Computed values

When NiRhCu [P3m1, no. 156] is calculated with r2SCAN with spin–orbit coupling, the orbital moments (spins along c, Rh) is 0.017 μB, the orbital moments (spins along c, Cu) is 0.002 μB, the orbital moments (spins along a, Rh) is 0.040 μB and the orbital moments (spins along a, Cu) is 0.002 μB. When Na₂S₅(110) [Pnma]/BiInO₃(100) [Pna2₁] is calculated with r2SCAN+rVV10 with HSE06 band edges, the conduction offset (film less substrate) is 0.06 eV. When BaPtGa [P2₁3, no. 198] is calculated with r²SCAN, the field gradient Vzz (Pt) is 32.8 ×10²¹ V/m² and the field gradient's asymmetry (Pt) is 0.00. When n-type carriers in Sr₂SnBiP [P2₁/m, no. 11] is calculated with HSE06 with spin–orbit coupling, the highest power factor over relaxation time (with a coefficient of at least 100 microvolt per K, 900 K) is 31 ×10¹⁰ W/(m K² s). We ran r2SCAN+rVV10 shifted to the HSE06 gap on Tl2AuBr5 [C2/m] and found that its direct absorption at 589 nm is 34 per μm. We ran r²SCAN on the 197Au Mössbauer spectrum of LaYPtAu [Amm2, no. 38] and found that its quadrupole splitting (Au) is 2.15 mm/s, its field gradient Vzz (Au) is 20.2 ×10²¹ V/m² and its field gradient's asymmetry (Au) is 0.19. We ran r2SCAN with spin–orbit coupling on NiRu2Pt8 [C2/m] and found that its orbital moments (spins along [104], Ni) is 0.026 μB, its orbital moments (spins along [104], Ru) is 0.036 μB, its orbital moments (spins along b, Ni) is 0.013 μB and its orbital moments (spins along b, Ru) is 0.036 μB. We ran r2SCAN+rVV10 with HSE06 band edges on interstitial O in MgMoTeO₆ [P2₁2₁2, no. 18] (at the allowed chemical potentials that minimize its formation energy) and found that its formation energy with Fermi level at valence band top (charge +2) is 0.51 eV and its formation energy with Fermi level at valence band top (charge +1) is 1.25 eV.